Computed values

WRu3O8 (space group R-3, #148) / DFT (PBEsol) / density of states within about 0.4 eV of the Fermi level 0.618 states/eV per atom
TiNbO4 (space group Pmma) / DFT (PBEsol) (remark: doubtful: the average over energy may be far from the value at the Fermi level itself, and can even change the other way) / density of states within about 0.4 eV of the Fermi level 0.603 states/eV per atom
Bi (space group C2/m, #12) / DFT (PBEsol) (remark: doubtful) / density of states within about 0.4 eV of the Fermi level 0.554 states/eV per atom / energy relative to the Pm-3m structure -16.27 meV/atom
GeSi5C5Sn (space group P3m1, #156) / DFT (PBEsol) / density of states within about 0.4 eV of the Fermi level 0.156 states/eV per atom
ZrNb2N3 (space group P4/mmm, #123) / revPBE / density of states within about 0.4 eV of the Fermi level 0.458 states/eV per atom
Nb4AlC3 (space group P63/mmc, #194), shear strain of +3.6% between the [1-100] and [11-20] directions / DFT (LDA) / density of states within about 0.4 eV of the Fermi level 0.290 states/eV per atom
HfV3O8 (space group Pmm2, #25) / vdW-DF-cx / density of states within about 0.4 eV of the Fermi level 0.421 states/eV per atom / spin polarisation near the Fermi level 96.19 % / largest spin moment on one atom 1.220 μB
HfWVC3 (space group P-3m1, #164) / DFT (PBE) / density of states within about 0.4 eV of the Fermi level 0.439 states/eV per atom
Ta3Nb3C2P4 (space group P-3m1), on the lattice of Ta3Nb3C2As4 / DFT (LDA) / density of states within about 0.4 eV of the Fermi level 0.766 states/eV per atom
WMoSe2Te2 (space group Pm, #6), shear strain of +3.6% between the [100] and [010] directions / DFT (PBE) / density of states within about 0.4 eV of the Fermi level 0.306 states/eV per atom
CaCdNi4O8 (space group F-43m, #216) / DFT (LDA) / density of states within about 0.4 eV of the Fermi level 0.607 states/eV per atom / spin polarisation near the Fermi level 52.79 % / largest spin moment on one atom 0.617 μB
Hf2Ta3WC6 (space group C2, #5), -1% uniaxial deformation along [100] / DFT (PBE) / density of states within about 0.4 eV of the Fermi level 0.296 states/eV per atom / energy relative to the unstrained cell 1.877 meV/atom / uniaxial stress, positive in tension -4.781 GPa
ScTaMn4 (space group P-6m2, #187), (0001) plane strained biaxially by +1.6% / DFT (PBEsol) / density of states within about 0.4 eV of the Fermi level 1.322 states/eV per atom / energy relative to the unstrained cell 6.730 meV/atom / mean in-plane stress, positive in tension 5.234 GPa
Cr2AgTe4 (space group Fd-3m, #227), (001) plane strained biaxially by -0.5% / vdW-DF-cx / density of states within about 0.4 eV of the Fermi level 0.322 states/eV per atom / spin polarisation near the Fermi level 37.80 % / largest spin moment on one atom 2.904 μB
HfZrMoN3 (space group P3m1) / r2SCAN+SOC / density of states within about 0.4 eV of the Fermi level 0.281 states/eV per atom
Ba3Au2 (space group R-3, #148), (0001) plane strained biaxially by +2% / DFT (LDA) / density of states within about 0.4 eV of the Fermi level 0.838 states/eV per atom